Simulation summary

With HISS, we obtain for a neutral bismuth vacancy (site 2 of 3) in Sc<sub>3</sub>Bi<sub>2</sub>Se [C2/m] (periodic cell with 36 atoms) a density of states N(E) averaged over approximately E<sub>F</sub> ± 0.4 eV of 0.360 states/eV per atom.
Calculations on FePdSb<sub>4</sub> [P2<sub>1</sub>/c] with r2SCAN yield a density of states N(E) averaged over approximately E<sub>F</sub> ± 0.4 eV of 0.593 states/eV per atom.
With PBEsol, we obtain for a neutral iron vacancy (12-fold site) in YTi<sub>2</sub>Fe<sub>9</sub> [R-3m] (periodic cell with 36 atoms) (remark: doubtful: it relaxed to a cell whose proportions differ from the given one's by over 8%) a density of states N(E) averaged over approximately E<sub>F</sub> ± 0.4 eV of 1.084 states/eV per atom, a spin polarization near the Fermi level of -6.27 %, a total magnetic moment per cell of 34.4 μB and a highest spin moment of any atom of 1.943 μB.
With MS1, we obtain for a neutral tin antisite on the indium site (next to 1 In, 6 Ni and 2 Sn) in Ni<sub>2</sub>InSn [Pmm2] (periodic cell with 24 atoms) a density of states N(E) averaged over approximately E<sub>F</sub> ± 0.4 eV of 0.502 states/eV per atom.
With PBEsol, we obtain for BV<sub>2</sub> [P-3m1] a density of states N(E) averaged over approximately E<sub>F</sub> ± 0.4 eV of 0.746 states/eV per atom.
With r2SCAN, we obtain for a neutral Al interstitial in BaPt4Al6 [P-6m2] (33-atom cell) a density of states N(E) averaged over approximately E<sub>F</sub> ± 0.4 eV of 0.310 states/eV per atom.
Calculations on a neutral Pd vacancy (site 3 of 5) in Pd12Ag3Cu [P4/mmm] (32-atom cell) with r2SCAN yield a density of states N(E) averaged over approximately E<sub>F</sub> ± 0.4 eV of 0.929 states/eV per atom.
With AM05, we obtain for a neutral oxygen vacancy (site 2 of 4) in W<sub>2</sub>ReO<sub>9</sub> [Cmmm] (periodic cell with 24 atoms) a density of states N(E) averaged over approximately E<sub>F</sub> ± 0.4 eV of 0.305 states/eV per atom.
With HISS, we obtain for Ti5Si [Cmmm] a density of states N(E) averaged over approximately E<sub>F</sub> ± 0.4 eV of 0.602 states/eV per atom.
With HSEsol, we obtain for gallium substituting for aluminum (next to 11 Mo and 1 Nb) in NbMo<sub>11</sub>Al<sub>4</sub> [Amm2] (substitution level 1/8) a density of states N(E) averaged over approximately E<sub>F</sub> ± 0.4 eV of 0.309 states/eV per atom.
Calculations on Lu substituting for Sc in Sc3O [R-3c] (1 in 24) with HISS yield a density of states N(E) averaged over approximately E<sub>F</sub> ± 0.4 eV of 0.712 states/eV per atom.
Calculations on PtAu<sub>5</sub>Zn<sub>2</sub> [R-3m] (far configuration) with HSE06 yield a density of states N(E) averaged over approximately E<sub>F</sub> ± 0.4 eV of 0.287 states/eV per atom.
With HSE06, we obtain for a neutral titanium vacancy (site 2 of 2) in Ti<sub>3</sub>Ta<sub>3</sub>Si<sub>4</sub> [C2] (periodic cell with 30 atoms) a density of states N(E) averaged over approximately E<sub>F</sub> ± 0.4 eV of 0.344 states/eV per atom.
With rVV10, we obtain for Mo substituting for Ti (6-fold site) in Ti2Ni [Fd-3m] (1 in 16) a density of states N(E) averaged over approximately E<sub>F</sub> ± 0.4 eV of 1.463 states/eV per atom.
With SCAN, we obtain for an Yᵢ× center in YMn₄Si₂ [Cmmm, #65] (28-atom host supercell) a density of states N(E) averaged over approximately E<sub>F</sub> ± 0.4 eV of 0.612 states/eV per atom.
With HSE06, we obtain for MnFe [P-3m1] a density of states N(E) averaged over approximately E<sub>F</sub> ± 0.4 eV of 0.614 states/eV per atom and a mixing energy relative to Fe and Mn in the P6/mmm structure of 880.7 meV/atom.
With r2SCAN+SOC, we obtain for sulfur substituting for selenium in Pd<sub>5</sub>InSe [P4/mmm] (substitution level 1/4) a density of states N(E) averaged over approximately E<sub>F</sub> ± 0.4 eV of 0.407 states/eV per atom.
Calculations on phosphorus substituting for carbon (site 4 of 6) in Nb<sub>2</sub>W<sub>3</sub>MoC<sub>6</sub> [Pmm2] (dopant: P, 16.7%) with HSE06 yield a density of states N(E) averaged over approximately E<sub>F</sub> ± 0.4 eV of 0.264 states/eV per atom.
With BEEF-vdW, we obtain for CaCu<sub>2</sub>Zn<sub>2</sub> [I4/mmm] a density of states N(E) averaged over approximately E<sub>F</sub> ± 0.4 eV of 0.440 states/eV per atom.
Calculations on a neutral gallium antisite on the yttrium site in YPt<sub>6</sub>Ga [P4/mmm] (periodic cell with 32 atoms) with HISS yield a density of states N(E) averaged over approximately E<sub>F</sub> ± 0.4 eV of 0.448 states/eV per atom.
Calculations on Ni substituting for In (4-fold site) in In3S4 [Fd-3m] (16.7% Ni) with LDA (remark: doubtful: the run may have ended in a false, metastable or unconverged electronic or spin state) yield a density of states N(E) averaged over approximately E<sub>F</sub> ± 0.4 eV of 0.386 states/eV per atom, a total magnetic moment per cell of 0.000 μB and a highest spin moment of any atom of 0.000 μB.
With optPBE-vdW, we obtain for ZrPt<sub>8</sub> [C2/m] a density of states N(E) averaged over approximately E<sub>F</sub> ± 0.4 eV of 0.833 states/eV per atom.
With PBEsol, we obtain for MnFe2Ni9 [Cmmm] a density of states N(E) averaged over approximately E<sub>F</sub> ± 0.4 eV of 0.835 states/eV per atom, a spin polarization near the Fermi level of -33.47 % and a highest spin moment of any atom of 3.231 μB.
Calculations on cadmium substituting for aluminum (next to 8 Al, 2 Nb, 1 Ta and 1 W) in TaNbWAl<sub>9</sub> [Fmm2] (substitution level 1/27) with PBEsol yield a density of states N(E) averaged over approximately E<sub>F</sub> ± 0.4 eV of 0.278 states/eV per atom.
Calculations on a neutral Mo vacancy (next to 8 Mo) in NbW2Mo5 [I4/mmm] (32-atom cell) with SCAN+rVV10 yield a density of states N(E) averaged over approximately E<sub>F</sub> ± 0.4 eV of 0.573 states/eV per atom.
Calculations on a neutral platinum vacancy in EuPtSi [P2<sub>1</sub>3] (periodic cell with 24 atoms) with PBEsol yield a density of states N(E) averaged over approximately E<sub>F</sub> ± 0.4 eV of 2.564 states/eV per atom, a spin polarization near the Fermi level of 87.30 %, a total magnetic moment per cell of 55.38 μB and a highest spin moment of any atom of 6.781 μB.
Calculations on a neutral Sc-on-Hf antisite in Sc3HfZn4 [P4/mmm] (32-atom cell) with r2SCAN yield a density of states N(E) averaged over approximately E<sub>F</sub> ± 0.4 eV of 0.718 states/eV per atom.
With PBEsol, we obtain for the neutral boron interstitial in MgGa<sub>5</sub> [C2/m] (periodic cell with 36 atoms) a density of states N(E) averaged over approximately E<sub>F</sub> ± 0.4 eV of 0.365 states/eV per atom.
Calculations on NbRh [P4/mmm] with LDA yield a density of states N(E) averaged over approximately E<sub>F</sub> ± 0.4 eV of 0.813 states/eV per atom.
Calculations on aluminum substituting for zinc (site 1 of 2) in Ca<sub>2</sub>Zn<sub>3</sub> [Immm] (dopant: Al, 8.33%) with HSE06 yield a density of states N(E) averaged over approximately E<sub>F</sub> ± 0.4 eV of 0.419 states/eV per atom.
With LDA, we obtain for chlorine substituting for oxygen in Zr<sub>5</sub>Pb<sub>3</sub>O [P6<sub>3</sub>/mcm] (substitution level 1/4) a density of states N(E) averaged over approximately E<sub>F</sub> ± 0.4 eV of 0.554 states/eV per atom.
With r2SCAN, we obtain for Zr<sub>2</sub>ScIr<sub>6</sub>Co<sub>3</sub> [C2/m] a density of states N(E) averaged over approximately E<sub>F</sub> ± 0.4 eV of 0.790 states/eV per atom, a spin polarization near the Fermi level of -15.63 %, a G<sub>H</sub> of 97.03 GPa, an aggregate Young's modulus Y (VRH) of 253.8 GPa, a highest spin moment of any atom of 2.071 μB and a ν (Hill average) of 0.308.